Computed values

The initial uptake of MoCl5 after the inhibitor (dimethylamino)trimethylsilane (100 Pa; a layer with a one-molecule gap in each cell wherever it stays) on bare Mo(110) versus amorphous Si3N4 with 4.3 F and 4.3 NH per nm² (precursor at 10 Pa) was studied in transition-state theory on optB88-vdW//r2SCAN+rVV10 (no better than guessing on published processes) (remark: r2SCAN+rVV10 missed its lab check on sticking probabilities; first steps on ideal surfaces, not a film's selectivity; one patch of a glass that a learned potential made; the limits are for a further step that takes 1 s or no time; the slab has a lower form; this approach missed its lab check on selectivity; uptake on Mo(110) may be too high), where its lower limit of log10 of the uptake rate on Mo(110) over that on fluorinated Si3N4 (250 °C) equals 0.2, its lower limit of log10 of the uptake rate on Mo(110) over that on fluorinated Si3N4 (400 °C) equals 0.8, its lower limit of log10 of the uptake rate on Mo(110) over that on fluorinated Si3N4 (550 °C) equals 1.4, its upper limit of log10 of the uptake rate on Mo(110) over that on fluorinated Si3N4 (250 °C) equals 3.1, its upper limit of log10 of the uptake rate on Mo(110) over that on fluorinated Si3N4 (400 °C) equals 3.4 and its upper limit of log10 of the uptake rate on Mo(110) over that on fluorinated Si3N4 (550 °C) equals 3.5.